According to LAK on r²SCAN geometries, a Zn atom (neighbours O at 1.94, 2.02 and 2.02 Å; nearest metal Zn at 2.88 Å; 1.87 Å from the defect) with the most spin in its sphere at an O vacancy (charge +1; the missing O was bonded to 2 In and 2 Zn; nearest metals Zn at 1.9 Å, Zn at 2.0 Å, In at 2.4 Å, In at 2.5 Å and Ga at 3.3 Å) in amorphous In-Ga-Zn oxide (In:Ga:Zn = 2:1:1) (remark: a learned potential made the glass; it may ionize in a larger cell; this form is never the stable one in HSE06) has a spin-up minus spin-down s-electron count in the atomic PAW sphere of 0.083 electrons, a p-projected spin density integrated over the atomic PAW sphere of 0.047 electrons and an atomic d spin population ρd within the PAW radius of -0.004 electrons. At the transition-state theory on HSE06-D3(BJ)//r²SCAN+rVV10 level, the reaction O-H* + MoO2Cl2 → O-MoO2Cl* + HCl at a full inhibitor layer of acetylacetone (enol) (bound by Hacac + OH* → C5H7O2* + H2O; 3.3 per nm²), less one molecule per cell, on amorphous HfO2 with 6.7 OH per nm² (1.19 nm² cell, gas at 10 Pa) (remark: not checked against measurements; from a constrained structure, not a true saddle; one patch of a glass that a learned potential made; the products lie above the transition state; with estimated vibrations) shows a log10 of the site-normalized net reaction rate in s⁻¹ at 250 °C, with competing channels neglected of 4.2, a log10 of the site-normalized net reaction rate in s⁻¹ at 400 °C, with competing channels neglected of 4.2 and a log10 of the site-normalized net reaction rate in s⁻¹ at 550 °C, with competing channels neglected of 4.1. At the ωB97M-V//ωB97X-D3(BJ) level, gaseous ZnEt(OEt) (name: ethoxo(ethyl)zinc) shows an O 2p character of the orbital vacated on vertical ionization of 75 %, a H 1s character of the orbital vacated on vertical ionization of 16 %, a C 2p character of the orbital vacated on vertical ionization of 5 % and a r_rms (ionized orbital, vertical ionization) of 1.4 angstrom. According to RPBE on r²SCAN+rVV10 geometries, single Cu atom on free-standing ML 1H-MoSe2 with a pair of nearest-neighbour vacant Se columns (remark: not checked against measurements; leaving the opening costs more) has a penetration barrier through the sheet from the landing site of 1.33 eV. At the transition-state theory on rev-vdW-DF2//r²SCAN+rVV10 level, the reaction [C4H9S]* + Hf(OtBu)4 → OtBu* + [C4H9S]Hf(OtBu)3* (Hf(OtBu)4 = tetrakis(tert-butoxo)hafnium) at a full inhibitor layer of butanethiol (bound by BuSH → C4H9S* + ½ H2; 6.1 per nm²), less one molecule per cell, on bare Cu(111) (1.48 nm² cell, gas at 10 Pa) (remark: not checked against measurements; a higher saddle may lie on the way; a product has no bond to the surface, and might desorb; a surface atom is drawn up, over an unknown barrier; an inhibitor lifts off the surface, over an unknown barrier; an unconfirmed saddle; the product can fall back, so it assumes a further step that takes 1 s; the separated products may be too high; with estimated vibrations) shows a log10 of the site-normalized net reaction rate in s⁻¹ at 150 °C, with competing channels neglected of -38.5, a log10 of the site-normalized net reaction rate in s⁻¹ at 250 °C, with competing channels neglected of -34.7 and a log10 of the site-normalized net reaction rate in s⁻¹ at 350 °C, with competing channels neglected of -32.1. At the PBEsol ΔSCF on r²SCAN+rVV10 geometries level, a Cl atom (bonded to Ti of the surface) of reacted SiMe3Cl (split into C3H9Si (on O) and Cl (on Ti)) on bare anatase-phase TiO2 (101) substrate (θ = 0.86 nm⁻²) (remark: its lab check passed, but had no case like this; other products may be lower) shows a Cl 2p3/2 BE (vs. E_vac of the adsorbate-free surface, one-point calibration to experiment) of 203.22 eV. At the r²SCAN level, Ga2O3 [C2/m, no. 12] (isostructural with β-Ga2O3, a > c > b, 104° between a and c, [001] tensile strain under uniaxial stress conditions) shows a stored elastic energy at 1% elongation of 0.7 meV/atom, a stored elastic energy at 2.5% elongation of 4.7 meV/atom, a stored elastic energy at 5% elongation of 18.3 meV/atom, a stored elastic energy at 6.2% elongation of 27.8 meV/atom, a stored elastic energy at 7.5% elongation of 38.8 meV/atom and a stored elastic energy at 7.8% elongation of 41.4 meV/atom. According to r²SCAN, a Ga atom (with a share of the trapped electrons; neighbours O at 1.87, 1.87 and 1.97 Å; nearest metal Zn at 2.55 Å; 1.53 Å from the defect) at an O vacancy (charge 0; the missing O was bonded to 1 In, 1 Ga and 1 Zn; nearest metals Ga at 1.5 Å, Zn at 1.6 Å, In at 2.2 Å, Zn at 3.3 Å and Zn at 3.4 Å) in a-In–Ga–Zn–O with cation ratio In:Ga:Zn = 2:1:2 (remark: not checked against measurements; a learned potential made the glass; with the core hole its sign may differ) has an initial-state Ga 1s binding energy relative to the average for gallium in the defect-free film of 0.22 eV and an initial-state contribution to the Ga 1s binding energy shift, referenced to the same atom with no defect present of 0.33 eV. At the CCSD(T)//ωB97X-D3(BJ) level, gaseous HfCl(NH2) (name: amidochlorohafnium) (remark: not checked against measurements) shows an anion VDE of 0.81 eV. According to optB88-vdW//rev-vdW-DF2, Ni(CH3CH(CH3)NC(CH2)NCH(CH3)CH3)(iPr-amd) adsorbed on Ni/Si-terminated NiSi(111) (iPr-amd: N,N'-diisopropylacetamidinate) (remark: the same calculation in rev-vdW-DF2 missed its lab check; some starts fell apart, so it may be short-lived) has a formation energy (reference phases: Ni(s), CH4(g), NH3(g), H2(g)) of 10.38 eV. At the transition-state theory with Eckart tunneling on PW6B95-D3(BJ)//ωB97X-D3(BJ) level, the gas-phase formation of Mo(SiH3)F4 and HF from MoF5 and SiH4 by silylation (remark: not checked against measurements) shows a log10 of the bimolecular rate constant in cm³/(molecule·s) at 100 °C (high-pressure limit) of -32.0, a log10 of the bimolecular rate constant in cm³/(molecule·s) at 200 °C (high-pressure limit) of -28.0, a log10 of the bimolecular rate constant in cm³/(molecule·s) at 300 °C (high-pressure limit) of -25.4 and a log10 of the bimolecular rate constant in cm³/(molecule·s) at 400 °C (high-pressure limit) of -23.5. At the HSE level, H on Se's site in zinc-blende ZnSe [F-43m] (remark: this method missed its lab check) shows a highest thermodynamically stable charge state of 1 e and a lowest stable charge state of -1 e.